First-principles data

Li6TaNb2O6 in P-31m by DFT-PBEsol => ρ$_{calc}$ 6.295 g cm⁻³, average nearest-neighbour interatomic distance 1.904 Å, lattice constant a 5.090 Å, lattice parameter c 5.931 Å, mean nearest-neighbour (NN) distance of tantalum for a coordination number of 6 2.280 Å, mean nearest-neighbour (NN) distance of niobium for a coordination number of 6 2.302 Å